Simulation summary

| compound | space group | case | theory | Bader charge of the Er atom (defect charge 0) [e] |
|---|---|---|---|---|
| Ga7AlAs8 | F-43m | Er on Ga's site, an ordered alloy, on the 24g site with 4 As neighbours at a mean 2.46 Å | r²SCAN | 1.70 |